Computed values

| crystal | symmetry | system | method | remark | result |
|---|---|---|---|---|---|
| NdSe2Tl(11-20) surface | R-3m, no. 166 | 4.2 Å slab | PBEsol+SOC | not the ground state | work function 4.43 eV |
| Au12Pd3V | P4/mmm, no. 123 | Zn_Pd (site 2 of 2), on 1 of 6 sublattice sites | DFT (PBEsol) | - | density of states within about 0.4 eV of the Fermi level 0.533 states/eV per atom; spin polarisation near the Fermi level 28.08 %; net spin moment of the cell 5.692 μB; largest spin moment on one atom 2.343 μB |
| CrMg6NiO8 | P4/mmm, no. 123 | neutral Vac_Mg (site 2 of 3), 32-atom host supercell | HSE12 | - | net spin moment of the cell 10 μB; largest spin moment on one atom 2.662 μB |
| AgInY4 | P4/mmm, no. 123 | - | HISS | - | calculated band gap 0.00 eV |
| RuI3 (ruthenium(III) iodide) | P63/mcm, no. 193 | Co_Ru, on 1 of 6 sublattice sites | r2SCAN meta-GGA | doubtful: the cells may be in different spin or electronic states, so their differences needn't come from the stated change | density of states within about 0.4 eV of the Fermi level 0.580 states/eV per atom |
| Fr2NaAlCl6 | Fm-3m | (110) surface, 10.9 Å film | HSE06 hybrid DFT | - | electron affinity 2.38 eV |
| Ag2CdGeSTe3 | Ama2, no. 40 | - | PET-OMat-S (machine-learned potential) | - | volume 30.6 Å³/atom |
| CaMn2O6Sn | R3, no. 146 | Mg_Mn (site 2 of 2), on 1 of 8 sublattice sites | r²SCAN+rVV10 | - | substitution energy -1.87 eV |
| Ni9YZr2 | R-3m, no. 166 | - | r2SCAN meta-GGA | - | elastic constant C33 301.3 GPa; elastic constant C44 65.83 GPa; Poisson's ratio (Hill average) 0.320; longitudinal speed of sound in a polycrystal 5.758 km/s; transverse speed of sound in a polycrystal 2.965 km/s; elastic Debye temperature 416.4 K |
| TiRh3 | Pm-3m | (111) surface, 13.2 Å film | r²SCAN+SOC | - | surface energy 2.32 J/m2 |
| CuGaN2Ti4 | P-6m2, no. 187 | - | DFT-LDA | - | density of states within about 0.4 eV of the Fermi level 0.599 states/eV per atom |
| GaTiZnZr(100) surface | I-4m2, no. 119 | 6.2 Å slab | HISS+SOC | - | work function 3.84 eV |